DFT results

| compound | symmetry | case | functional | remark | result |
|---|---|---|---|---|---|
| Hg6Te5Se | Pm | - | PET-OMat-S+D3(BJ) (machine-learned potential) | - | mean atomic volume 34.2 Å3/atom |
| tantalum diselenide | - | Nb substituting for Ta in a sheet, on 1 of 12 sublattice sites | r2SCAN+SOC | doubtful: it includes the strain energy of another functional's geometry | energy of substitution -0.29 eV |